Calculated properties

| crystal | symmetry | functional | remark | ΔH_mix relative to TiSnS2Se2 (C2) and TiSnTe2Se2 (C2) [meV/atom] |
|---|---|---|---|---|
| TiSnTeSSe2 | P1 | optB86b-vdW | doubtful: it includes the strain energy of another functional's geometry | 0.715 |